Formula	Space group	Case	Theory	Remark	Result
4H-silicon carbide	P63mc, hexagonal	F_C–P_Si complex, 4H polytype, charge +1, spin 1/2, on the hexagonal site of Si and the quasi-cubic site of C, about C1 symmetry, nucleus: Si with 4 C at 1.88 to 1.89 Å, 2.94 Å from the atom with the most spin	DD-PBE0 on HSE06 geometries	the isotropic part lacks core polarization	²⁹Si isotropic hf coupling (Axx + Ayy + Azz)/3 -36.4 MHz; anisotropic part b of the silicon-29 hyperfine interaction (where A∥ = a + 2b) -2.38 MHz
gas-phase dissociative electron attachment e⁻ + InH3(PMe3) → InH2(PMe3)⁻ + H	-	-	r2SCAN-D4//ωB97X-D3(BJ)	not checked against measurements	thermochemical threshold at 0 K 2.13 eV
splitting of surface-bound Mo(NH)Cl into surface-bound Mo(NH) and one chlorine adatom on the (001) face of beta-Mo2N terminated by molybdenum and nitrogen	-	-	harmonic transition-state theory on optB88-vdW//rev-vdW-DF2	the same calculation in rev-vdW-DF2 missed its lab check on barriers; the program warned about an electronic state	log10(k_rev/s⁻¹) at 300 °C, per site at unit coverages 10.7
Ti substituting for Al at the (211) twin boundary in θ-CuAl2	-	solute coverage 1.36 atoms/nm²	PBEsol	not checked against measurements; may include another fault beside the boundary	E_seg (best site, relative to the matching site in bulk CuAl2, negative if bound) -0.57 eV
gas-phase dissociation SnF4(NMe3)⁺ (in loosely held pieces) → SnF4⁺ + NMe3	-	-	ωB97M-V//ωB97X-D3(BJ)	not checked against measurements	dissociation energy D_0 6.53 eV
amorphous InGaZnO4 generated with a cooling rate of 270 K/ps	-	In atom (bonded to 6 O; to 5 O without the defect; 2.63 Å from the defect) at interstitial H (charge +1; as a hydroxyl; nearest metals Zn at 2.4 Å, Zn at 2.5 Å, Zn at 2.6 Å, Ga at 2.6 Å and In at 2.6 Å)	r²SCAN	such values missed their lab check, which had only other elements; a learned potential made the glass	C_Q (e²qQ/h) of ¹¹⁵In -122 MHz; quadrupolar asymmetry parameter ηQ 0.87
a 2-atom Cu cluster on Si(100)-(2×1), with one NH2 and one H on each dimer, and every NH2 on the same side of the row	-	unreacted with the surface	r2SCAN+rVV10	this method missed its lab check; may include a change of the surface itself; an atom lies within the surface; a much lower form may have been missed; rests on an intact structure that is metastable against reacting with the surface; the heaped form may be barely stable, or a saddle	energy of the heaped or upright form less the flat-lying form 1.34 eV
Ru(0001) (clean surface)	-	reaction [C4H7O]* + Hf(OtBu)4 → OtBu* + [C4H7O]Hf(OtBu)3* (Hf(OtBu)4 = tetrakis(tert-butoxo)hafnium) at a full inhibitor layer of butanal (bound by butanal → C4H7O* + ½ H2; 3.8 per nm²), less one molecule per cell,, supercell area of 1.57 nm²	r2SCAN+rVV10	not checked against measurements	TS energy relative to separated reactants 1.11 eV; Ea from the adsorbed state 2.38 eV; final-state energy with products adsorbed, relative to reactants at infinite separation -0.66 eV
amorphous oxide with a metal composition of In:Ga:Zn = 1:2:1	-	O atom (neighbours Ga at 1.84 Å (which has 5 O), Ga at 1.89 Å (5 O), In at 2.13 Å (6 O); 2.68 Å from the defect) at an O vacancy holding two H (charge 0; as two H on metals; the missing O was bonded to 1 Ga and 3 Zn; nearest metals Zn at 1.7 Å, Zn at 1.9 Å, Zn at 1.9 Å, Ga at 2.4 Å and In at 3.5 Å)	r²SCAN	such values missed their lab check; a learned potential made the glass; includes a lasting rearrangement of the glass	¹⁷O quadrupolar coupling constant C_Q 3.81 MHz; quadrupolar asymmetry parameter ηQ 0.82
reaction Al(acac)(CH3)2* → Al(CH3)2* + acac* on Mo(321)	-	acac: acetylacetonate	rev-vdW-DF2	the barrier may be far too high, as the path may not begin at the reactant's lowest pose	aluminum-oxygen distance in the activated complex (bond being broken) 2.90 Å; ν‡ (magnitude of the imaginary frequency, fixed slab) 102 1/cm; net Bader charge of the adsorbate at the transition state -1.15 e; ZPE difference between transition state and initial state -0.04 eV
interstitial O in non-crystalline In-Zn oxide of metal ratio In:Zn = 1:1	-	at a site where it rests at charge 0 as a peroxide ion, with O bonded to Zn at 1.99 Å, Zn at 2.16 Å, In at 2.21 Å, and O bonded to Zn at 2.12 Å, Zn at 2.19 Å, In at 2.30 Å	DD-PBE0	a learned potential made the glass; not checked against measurements, and a related check on crystals missed; a single hole may be bound too weakly; one site in one model	effective U parameter (correlation energy) -0.62 eV
C at the Mo(110)/TiN(111) coincidence interface with Ti-terminated TiN	-	most favorable segregation site, 1 solute per 0.98 nm², supercell with 14:13 surface cells, rotation angle 0.8°, in-plane strains in TiN of 0.2% and -2.7%	r²SCAN	an idealized interface, with no sites tried inside the TiN	smallest C-Mo spacing around the C solute 2.03 Å; smallest C-Ti spacing around the C solute 2.05 Å; atoms-in-molecules (AIM) charge of the C solute atom -1.80 e; site volume of the C solute from Voronoi tessellation 9.2 Å3
W(110) (clean surface)	-	inhibitor layer of butanal (bound by butanal → C4H7O* + ½ H2), supercell area of 1.48 nm²	r2SCAN+rVV10	this method missed its lab check on layers' densities and losses	saturation packing density, limited by available sites or by a loss of over 2.0 eV in energy gain relative to the first molecule 4.0 molecules per nm²
gaseous pentakis(dimethylamido)tantalum (Ta(NMe2)5)	-	C atom (bonded to 3 H and N; one of 10 alike), gas phase, single molecule	PBEsol ΔSCF on r2SCAN+rVV10 geometries	its lab check passed, but lacked some of these elements	C 1s BE (vs. E_vac, one-point calibration to experiment) 290.62 eV; C 1s XPS peak shift in binding energy, referenced to C with 4 bonded H neighbours in CH4 vapour -0.22 eV
free-standing (110) slab of monoclinic (P21/c) HfO2 with 8 cation layers	-	O → NH substitution, 3 per 38 Å² on each side	HSE06 on r2SCAN+rVV10 geometries	not checked against measurements	specific surface energy (mean of both faces, relative to the crystal and free NH3 and H2O at 0 K) 2.92 J/m^2; E_rel w.r.t. bulk monoclinic P21/c, NH3(g) and H2O(g) at 0 K 862.3 meV per cation; E_sub per O replaced by NH (referenced to the clean slab, NH3 consumed, H2O formed, negative if favored) 1.110 eV
zinc telluride	F-43m, cubic	antiphase domain boundary on (110), translated parallel to the fault from the ideal position, 2×10²⁰ valence-band holes per cm³	r²SCAN	not checked against measurements	fault energy per unit area 1138 mJ/m²
chlorine loss from adsorbed MoOCl3 (MoOCl3* → MoOCl2* + Cl*) on the Mo/Si-terminated (110) slab of tetragonal MoSi2	-	-	optB88-vdW//rev-vdW-DF2	this method puts whole depositions too far uphill	ΔE of reaction with adsorbates at infinite separation 0.01 eV
amorphous oxide with a metal composition of In:Ga:Zn = 2:1:1	-	O atom (bonded to 2 In and 2 Ga; 3.42 Å from the defect) at interstitial H (charge -1; as a hydroxyl; nearest metals In at 2.8 Å, In at 2.8 Å, In at 2.9 Å, In at 3.0 Å and In at 3.1 Å)	r²SCAN	not checked against measurements; a learned potential made the glass; it may ionize in a larger cell; metals trap two of the electrons, and in HSE06 such forms are almost never as stable as charge +1; includes a lasting rearrangement of the glass; without the cell's charged background, about 0.2 eV higher per unit of positive charge; with the core hole its sign may differ	initial-state contribution to the O 1s binding energy shift from the average over O atoms in the defect-free film 0.65 eV; initial-state ΔBE(O 1s) vs. the same atom without the defect -0.10 eV
gaseous Mg(OAc)2	-	name: bis(acetato)magnesium	PBE0-D3(BJ)//ωB97X-D3(BJ)	not checked against measurements; the ion is at best metastable	EA_adiab -0.02 eV; VDE (anion) 0.87 eV
Co(0001) (clean surface)	-	reaction Hacac → C5H7O2* + H* (by C-H scission; Hacac = acetylacetone (enol)), 0.84 nm² surface unit cell, gas-phase pressure of 10 Pa	transition-state theory on optB88-vdW//r2SCAN+rVV10	r2SCAN+rVV10 missed its lab check on sticking probabilities; assumes that the H is carried off	base-10 logarithm of the per-site net rate in s⁻¹ at 150 °C, assuming no competing reactions 4.4; base-10 logarithm of the per-site net rate in s⁻¹ at 250 °C, assuming no competing reactions 4.0; base-10 logarithm of the per-site net rate in s⁻¹ at 350 °C, assuming no competing reactions 3.2; base-10 logarithm of the per-site net rate in s⁻¹ at 450 °C, assuming no competing reactions 2.5
reaction Ru(tmm)(CO)2* → Ru(tmm)(CO)* + CO* on Al-terminated RuAl(100)	-	tmm: trimethylenemethane	RPBE//rev-vdW-DF2	a bond is so stretched that an adsorbate may be little more than its pieces; the barrier may be far too high, as the path may not begin at the reactant's lowest pose	barrier height from the adsorbed reactant to the transition state 1.56 eV
gas-phase dissociative ionization e⁻ + ZnCl(hmds) → Zn(hmds) + Cl⁺ + 2 e⁻	-	hmds: bis(trimethylsilyl)amido	B2GP-PLYP-D3(BJ)//ωB97X-D3(BJ)	not checked against measurements	thermochemical threshold at 0 K 17.45 eV
Ag on Ta's site in amorphous Ta50C25N25	-	mean over sites	r²SCAN	a learned potential made the glass	electrons lost by Ag according to Bader charge analysis -0.05 e; Ag Bader volume 16.7 Å3; Ag magnetic moment 0.0 Bohr magnetons; shortest Ag–X distance (X = any atom) 2.23 Å
Ir_W in free-standing monolayer 2H-WS2	-	-	dielectric-dependent range-separated hybrid r2SCAN	such values missed their lab check	E(1+/0) - E_VBM 1.02 eV; donor ionization energy (1+/0) 1.90 eV; (+1/0) charge transition level relative to the vacuum level -5.41 eV; acceptor ionization energy (0/1-) 1.93 eV; E_CBM - E(0/1-) 1.00 eV; (0/-1) charge transition level relative to the vacuum level -4.50 eV
Y,Sc-codoped t-HfO2 (P42/nmc) with 6.25% Y and 6.25% Sc on the cation sublattice and 3.12% of O sites vacant for charge compensation	-	fully relaxed, single Hf28Y2Sc2O62 SQS	HSE06 on r2SCAN+rVV10 geometries	the same calculation in r2SCAN+rVV10 missed its lab check; the tetragonal cell is distorted, and is tetragonal only on average	ΔE relative to the polar Pca2_1 phase -8.9 meV per formula unit
the reaction CH3CH2CH2CH3* → CH3CH2CH2CH2* + H* on Al-terminated Al3Ti(110)	-	-	harmonic transition-state theory on rev-vdW-DF2	this method missed its lab check on barriers	log10(kf/s⁻¹) at 200 °C -3.9; log10(kf/s⁻¹) at 300 °C -1.2; log10(kf/s⁻¹) at 400 °C 0.8; log10(k_rev/s⁻¹) at 300 °C, per site at unit coverages 3.6; log10 of the reaction probability per gas-surface collision at 300 °C -13.8
SiGe	F-43m	recoiling Ge atom, bonded to 4 Si, 144-atom cell at 0 K, kicked along [0.17 -1 0.01], 48° from pointing at a bonded neighbour, on a line that passes 1.6 Å from the Si atom 4.3 Å ahead	r2SCAN molecular dynamics	not checked against measurements; from the kinematics of one head-on collision with a free atom	kinematic threshold energy Eth of incident H ions for any lasting lattice damage 333 eV; kinematic threshold energy Eth of incident He ions for any lasting lattice damage 90.9 eV; kinematic threshold energy Eth of incident B ions for any lasting lattice damage 39.9 eV; kinematic threshold energy Eth of incident F ions for any lasting lattice damage 27.4 eV; kinematic threshold energy Eth of incident Ar ions for any lasting lattice damage 19.7 eV; kinematic threshold energy Eth of incident As ions for any lasting lattice damage 18.0 eV
Ga-Zn-O in the amorphous phase (Ga:Zn at. ratio 1:2)	-	Ga atom (bonded to 4 O; 3.44 Å from the defect) at an O vacancy holding one H (charge -1; as H on metal; the missing O was bonded to 2 Ga and 2 Zn; nearest metals Ga at 1.8 Å, Zn at 2.6 Å, Zn at 2.8 Å, Zn at 3.3 Å and Zn at 3.4 Å)	r²SCAN	such values missed their lab check; a learned potential made the glass; metals trap two of the electrons, and in HSE06 such forms are almost never as stable as charge +1; includes a lasting rearrangement of the glass	C_Q (e²qQ/h) of ⁷¹Ga 28.5 MHz; quadrupolar asymmetry parameter ηQ 0.69
wurtzite AlN with As on 4.17% of the anion sites	-	stress-free, Al48N46As2 cell	LDA	not checked against measurements	cell parameter a 3.124 Å; lattice constant c 4.998 Å
TiN(100) (clean surface)	-	bis(cyclopentadienyl)ruthenium adsorbed on a full inhibitor layer of 3-hexyne (bound by hexyne → C6H9* + ½ H2; 2.8 per nm²), 1.78 nm² surface unit cell, gas-phase pressure of 10 Pa	transition-state theory on optB88-vdW//r2SCAN+rVV10	not checked against measurements; its electronic state is in doubt; with estimated vibrations	log10 of the equilibrium fractional coverage by the intact molecule at 250 °C, ignoring reactions -5.7
zinc-blende GaP	F-43m	interstitial F, charge -1, no free-carrier scattering, 1e20 defects/cm³	HSE06 (partly with r2SCAN force constants) + T-matrix and Boltzmann transport	the same calculation in r2SCAN missed its lab check on dopants that give free carriers; the defect's scattering is probably a little low	mean phonon-defect scattering rate at 0.5 THz (force-constant perturbation only) 0.0091 ns⁻¹; mean phonon-defect scattering rate at 1 THz (force-constant perturbation only) 0.17 ns⁻¹; mean phonon-defect scattering rate at 1.5 THz (force-constant perturbation only) 1.4 ns⁻¹; mean phonon-defect scattering rate at 2 THz (force-constant perturbation only) 26 ns⁻¹; mean phonon-defect scattering rate at 3 THz (force-constant perturbation only) 65 ns⁻¹
B adatom layer on the (111) face of nickel	-	A = 0.85 nm²	rev-vdW-DF2	not checked against measurements; the surface itself rearranges; may be far too high, as forms that rebuild the surface were set aside; the thin slab's top layer has slid	mean formation energy per adsorbate at 15.3 per nm², against BH3(g) and H2(g) -1.26 eV